DFT-PBEsol predicts that FeNiSi2 [Pmn21] (-1.5% biaxial strain in the (001) plane) has a longest Si–neighbour distance in the first coordination sphere of 2.545 Å and a strain along the (001) plane normal of 1.274 %.

DFT-PBEsol gives monoclinic Si [#12] (under biaxial strain of +0.8% in the (001) plane) a longest Si–neighbour distance in the first coordination sphere of 2.418 Å and a strain along the (001) plane normal of -0.523 %.

DFT-PBE predicts that HfZrTi2Si8 [Cm] (+2.4% biaxial strain in the (001) plane) has a longest Si–neighbour distance in the first coordination sphere of 3.117 Å and a strain along the (001) plane normal of -1.695 %.

DFT-PBEsol predicts that SnSiO4 [Cmmm] (-1.5% biaxial strain in the (001) plane) has a longest Si–neighbour distance in the first coordination sphere of 1.873 Å and a strain along the (001) plane normal of 1.067 %.

DFT-PBEsol predicts that monoclinic Ge2Si3 [#8] (under biaxial strain of -2% in the (010) plane) has a longest Si–neighbour distance in the first coordination sphere of 2.392 Å and a strain along the (010) plane normal of 1.134 %.

DFT-PBEsol predicts that orthorhombic SiGe [#44] has a longest Si–neighbour distance in the first coordination sphere of 2.422 Å.

DFT-PBEsol predicts that orthorhombic Ni6GeSi5 [#25] (under biaxial strain of -3.6% in the (001) plane) has a longest Si–neighbour distance in the first coordination sphere of 2.679 Å and a strain along the (001) plane normal of 2.915 %.

DFT-r2SCAN gives monoclinic PdNi7Ge4Si4 [#6] (+0.8% [001] uniaxial strain) a longest Si–neighbour distance in the first coordination sphere of 2.825 Å and a ⟨ε_⊥⟩ of -0.276 %.

DFT-PBEsol predicts that monoclinic PtPd2NiSi4 [#6] (under biaxial strain of -1.5% in the (001) plane) has a longest Si–neighbour distance in the first coordination sphere of 2.798 Å and a strain along the (001) plane normal of 1.641 %.

DFT-PBE gives monoclinic TiSiO4 [#3] (under biaxial strain of +3% in the (010) plane) a longest Si–neighbour distance in the first coordination sphere of 1.645 Å and a strain along the (010) plane normal of -2.395 %.

DFT-PBEsol predicts that monoclinic Ti2CoPtSi2 [#11] (+2.4% [100] uniaxial strain) has a longest Si–neighbour distance in the first coordination sphere of 2.735 Å and a ⟨ε_⊥⟩ of -0.664 %.

DFT-PBEsol gives TiNbSi2 [Cmmm] (-2.4% biaxial strain in the (001) plane) a longest Si–neighbour distance in the first coordination sphere of 2.950 Å and a strain along the (001) plane normal of 2.574 %.

DFT-PBE gives monoclinic Pt2Ni2GeSi3 [#6] (under biaxial strain of +2% in the (010) plane) a longest Si–neighbour distance in the first coordination sphere of 2.723 Å and a strain along the (010) plane normal of -2.383 %.

DFT-PBEsol gives monoclinic Zn2GeSiN4 [#7] (-2.4% [001] uniaxial strain) a longest Si–neighbour distance in the first coordination sphere of 1.761 Å and a ⟨ε_⊥⟩ of 0.614 %.

DFT-PBEsol predicts that orthorhombic TiGeSi [#43] has a longest Si–neighbour distance in the first coordination sphere of 2.814 Å.

DFT-r2SCAN predicts that orthorhombic YbSi [#63] has a longest Si–neighbour distance in the first coordination sphere of 2.425 Å.

DFT-PBEsol gives orthorhombic ZrTiSi4 [#38] (under biaxial strain of +2.4% in the (001) plane) a longest Si–neighbour distance in the first coordination sphere of 3.067 Å and a strain along the (001) plane normal of -1.742 %.

DFT-PBE gives Pt2Pd2GeSi3 [Pm] (+0.5% biaxial strain in the (001) plane) a longest Si–neighbour distance in the first coordination sphere of 2.927 Å and a strain along the (001) plane normal of -0.539 %.

DFT (LDA) gives Mg2GeSiN4 [Pc] (+2% uniaxial strain along [100]) a longest Si–neighbour distance in the first coordination sphere of 1.766 Å and a ⟨ε_⊥⟩ of -0.416 %.

DFT-r2SCAN predicts that monoclinic Si5C3 [#8] (under biaxial strain of -2.4% in the (001) plane) has a longest Si–neighbour distance in the first coordination sphere of 2.259 Å and a strain along the (001) plane normal of 1.510 %.

DFT-PBEsol gives orthorhombic Ti4Si3Ge [#47] (under biaxial strain of +1% in the (010) plane) a longest Si–neighbour distance in the first coordination sphere of 2.857 Å and a strain along the (010) plane normal of -1.261 %.

DFT-PBEsol gives orthorhombic PtNiSi2 [#26] a longest Si–neighbour distance in the first coordination sphere of 2.742 Å.

DFT (LDA) gives orthorhombic Sn2GeSi [#25] (under biaxial strain of -1% in the (001) plane) a longest Si–neighbour distance in the first coordination sphere of 2.570 Å and a strain along the (001) plane normal of 0.908 %.

DFT (LDA) predicts that monoclinic Si2CO6 [#5] (+1.2% [010] uniaxial strain) has a longest Si–neighbour distance in the first coordination sphere of 1.639 Å and a ⟨ε_⊥⟩ of -0.325 %.